First-principles data

| Compound | Symmetry | Theory | Surface energy [J/m²] | Work function [eV] |
|---|---|---|---|---|
| Au$_{2}$Ta$_{4}$N$_{3}$ | P6$_{3}$/mmc | r2SCAN, for its lowest face | 1.37 | 4.84 |